Simulation summary

[PET-OMat-S (machine-learned potential)] BaCoBi2 [No. 63]: V/N = 29 A^3/atom
[HSE06+D3(BJ)] C20H14N2S6 [No. 14], under 3 GPa pressure: theoretical E_gap = 1.3 eV
[LAK] MgAg4As2 [No. 166]: density of states within about 0.2 eV of the Fermi energy = 0.074 states/eV per atom
[PBEsol] Cs2KRbMg2Cd2Sb4 [Fmm2], -1.2% uniaxial strain along [100] (remark: doubtful: the gap is so narrow that the bands may be inverted): m_h* (harmonic average over directions) = 0.360 m0
[r2SCAN] BC2V6 [No. 148], -0.5% biaxial strain parallel to (0001): V/N = 11 A^3/atom
[PBEsol] Sc3YGaN5 [No. 44] (remark: doubtful): orientationally averaged electronic relative permittivity ε_r,∞ = 11.10, n_∞ (orientational average) = 3.331
[r2SCAN] Y2NOCl [P3m1]: bulk modulus B = 85 GPa
[LDA] Hf3Pt [No. 223] (remark: doubtful: it includes the strain energy of another functional's geometry): E_form = -0.5 eV/atom
[SevenNet-0 (machine-learned potential)] Ta3Ni [No. 223], at the lattice parameters of Ta3Pd: bulk modulus B = 153 GPa
[HSE06] In2AlP2Sb [No. 164]: theoretical E_gap = 0.0 eV
[vdW-DF3-opt1] Ti2Si2MoC5 [No. 156], P3m1 atomic arrangement with 12% mixed pairs (remark: doubtful: it includes the strain energy of another functional's geometry): energy difference ΔE with respect to the P3m1 arrangement having 25% dissimilar-atom pairs = 11.32 meV per atom
[r2SCAN+SOC] Nb4Ta3Mo2 [No. 164]: E_form = 0.0 eV/atom